When Cu self-diffusion in bulk fcc Cu is calculated with DFT (r2SCAN) (remark: this method missed its lab check), the formation energy of a Cu vacancy, E_f^vac is 1.16 eV and the formation energy of the Cu self-interstitial atom (SIA) is 3.50 eV.

We ran DFT (r2SCAN) on Cu self-diffusion along the coincidence interface of Cu(111) with N-terminated wurtzite AlN(000-1) (surface cell ratio 13:9, misorientation 13.9°, ε1 = -2.2% and ε2 = -2.2% in AlN) (remark: this method missed its lab check; an idealized interface) and found that its formation energy of a Cu vacancy, E_f^vac is 0.42 eV and its formation energy of the Cu self-interstitial atom (SIA) is 0.03 eV.